gas-phase dissociation Hf(OMe)3(OSiMe3) → Hf(OMe)3 + OSiMe3 by ωB97M-V//ωB97X-D3(BJ) (remark: not checked against measurements) => bond dissociation energy at 0 K 5.99 eV
gas-phase dissociation Hnacnac → CH3NC(CH3)CHCCH3 + NHMe, parent molecule: N,N'-dimethyl-2,4-pentanediimine (enamine) by CCSD(T)//ωB97X-D3(BJ) (remark: not checked against measurements) => bond dissociation energy at 0 K 4.39 eV
the gas-phase dissociation Mn(CF3)(CO)5 → Mn(CO)5 + CF3 by B2GP-PLYP-D3(BJ)//ωB97X-D3(BJ) (remark: not checked against measurements) => bond dissociation energy at 0 K 1.94 eV
the gas-phase dissociation ScPhCl2 → ScPhCl + Cl by CCSD(T)//ωB97X-D3(BJ) (remark: not checked against measurements) => bond dissociation energy at 0 K 5.37 eV
gas-phase dissociation ZnCpCl → ZnCp + Cl by CCSD(T)//ωB97X-D3(BJ) (remark: not checked against measurements) => bond dissociation energy at 0 K 4.41 eV
gas-phase dissociation SiMe3(tBu) → SiMe2(tBu) + CH3 by CCSD(T)//ωB97X-D3(BJ) (remark: not checked against measurements) => bond dissociation energy at 0 K 3.93 eV
loss of the hmds ligand from gas-phase SnH3(hmds) to give SnH3, hmds: bis(trimethylsilyl)amido by r²SCAN-D4//ωB97X-D3(BJ) (remark: not checked against measurements) => bond dissociation energy at 0 K 3.11 eV
unimolecular decomposition of C2F5CH2OH(g) to CF3CF2CHOH(g) and H(g), parent molecule: 2,2,3,3,3-pentafluoro-1-propanol by CCSD(T)//ωB97X-D3(BJ) (remark: not checked against measurements) => bond dissociation energy at 0 K 4.06 eV
the gas-phase dissociation VH(vinyl)3 → V(vinyl)3 + H by PBE0-D3(BJ)//ωB97X-D3(BJ) (remark: not checked against measurements) => bond dissociation energy at 0 K 1.85 eV
gas-phase dissociation Sc(OEt)3 → Sc(OEt)2 + OEt by r²SCAN-D4//ωB97X-D3(BJ) (remark: not checked against measurements; a structure keeps a stray imaginary mode) => bond dissociation energy at 0 K 4.65 eV
gas-phase dissociation SeMe(NHtBu) → Se(NHtBu) + CH3 by ωB97M-V//ωB97X-D3(BJ) (remark: not checked against measurements) => bond dissociation energy at 0 K 2.26 eV
gas-phase dissociation GeCl2(NEtMe) → GeCl2 + NEtMe by CCSD(T)//ωB97X-D3(BJ) (remark: not checked against measurements) => bond dissociation energy at 0 K 1.29 eV
gas-phase dissociation Cu(nacnac)(C2H4) → Cu(C2H4) + nacnac, nacnac: N,N'-dimethyl-2,4-pentanediiminato by PBE0-D3(BJ)//ωB97X-D3(BJ) (remark: not checked against measurements) => bond dissociation energy at 0 K 4.58 eV
gas-phase dissociation AsH2(hmds) → AsH(hmds) + H, hmds: bis(trimethylsilyl)amido by ωB97M-V//ωB97X-D3(BJ) (remark: not checked against measurements) => bond dissociation energy at 0 K 2.83 eV
gas-phase dissociation Mo(NtBu)Cl → Mo(NtBu) + Cl by CCSD(T)//ωB97X-D3(BJ) (remark: not checked against measurements; some of this molecule's thresholds have a large triples correction; a ground state's spin is unsure; spin-contaminated) => bond dissociation energy at 0 K 4.95 eV
unimolecular decomposition of TiCl4(NH3)(g) to TiCl3(NH3)(g) and Cl(g) by CCSD(T)//ωB97X-D3(BJ) (remark: not checked against measurements; some of this molecule's thresholds have a large triples correction) => bond dissociation energy at 0 K 3.32 eV
the gas-phase dissociation Co(EtCp)F → CoF + EtCp by PBE0-D3(BJ)//ωB97X-D3(BJ) (remark: not checked against measurements; a ground state's spin is unsure) => bond dissociation energy at 0 K 3.51 eV
gas-phase dissociation MgPhCl → MgPh + Cl by r²SCAN-D4//ωB97X-D3(BJ) (remark: not checked against measurements) => bond dissociation energy at 0 K 4.78 eV
gas-phase dissociation Ru(CO)3(NCMe) → Ru(CO)2(NCMe) + CO, NCMe: acetonitrile by r²SCAN-D4//ωB97X-D3(BJ) (remark: not checked against measurements) => bond dissociation energy at 0 K 1.53 eV
the gas-phase dissociation Sn(NMe2)2 → Sn(NMe2) + NMe2 by CCSD(T)//ωB97X-D3(BJ) (remark: not checked against measurements) => bond dissociation energy at 0 K 2.62 eV
ScCl2(NiPr2) → ScCl2 + NiPr2 (gas phase) by r²SCAN-D4//ωB97X-D3(BJ) (remark: not checked against measurements) => bond dissociation energy at 0 K 3.92 eV
the gas-phase dissociation Zr(vinyl)(NMe2)3 → Zr(NMe2)3 + C2H3 by ωB97M-V//ωB97X-D3(BJ) (remark: not checked against measurements) => bond dissociation energy at 0 K 3.61 eV
the gas-phase dissociation NbO(OH)(OiPr)2 → NbO(OH)(OiPr) + OiPr by B2GP-PLYP-D3(BJ)//ωB97X-D3(BJ) (remark: not checked against measurements) => bond dissociation energy at 0 K 4.87 eV
gas-phase dissociation Co(CO)2(NO)(PMe3) → Co(CO)2(NO) + PMe3 by ωB97M-V//ωB97X-D3(BJ) (remark: not checked against measurements; spin-contaminated) => bond dissociation energy at 0 K 1.58 eV
gas-phase dissociation SiCl3(hmds) → SiCl2(hmds) + Cl, hmds: bis(trimethylsilyl)amido by PBE0-D3(BJ)//ωB97X-D3(BJ) (remark: not checked against measurements) => bond dissociation energy at 0 K 4.54 eV
gas-phase dissociation Te(NHMe)(NEtMe) → Te(NEtMe) + NHMe by r²SCAN-D4//ωB97X-D3(BJ) (remark: not checked against measurements) => bond dissociation energy at 0 K 1.73 eV
gas-phase dissociation MnCp(CO)(N2) → MnCp(N2) + CO by ωB97M-V//ωB97X-D3(BJ) (remark: not checked against measurements; a ground state's spin is unsure) => bond dissociation energy at 0 K 0.96 eV
gas-phase dissociation Sc(OMe)3 → Sc(OMe)2 + OCH3 by CCSD(T)//ωB97X-D3(BJ) (remark: not checked against measurements) => bond dissociation energy at 0 K 5.02 eV
gas-phase dissociation NbHEt4 → NbEt4 + H by r²SCAN-D4//ωB97X-D3(BJ) (remark: not checked against measurements) => bond dissociation energy at 0 K 2.38 eV
gas-phase dissociation BMe2(dmp) → BMe2 + dmp, dmp: 3-dimethylaminopropyl by CCSD(T)//ωB97X-D3(BJ) (remark: not checked against measurements) => bond dissociation energy at 0 K 5.02 eV
gas-phase dissociation YH(OiPr)2 → YH(OiPr) + OiPr by r²SCAN-D4//ωB97X-D3(BJ) (remark: not checked against measurements) => bond dissociation energy at 0 K 4.76 eV
gas-phase dissociation Sc(iPr)Cl2 → Sc(iPr)Cl + Cl by ωB97M-V//ωB97X-D3(BJ) (remark: not checked against measurements) => bond dissociation energy at 0 K 5.35 eV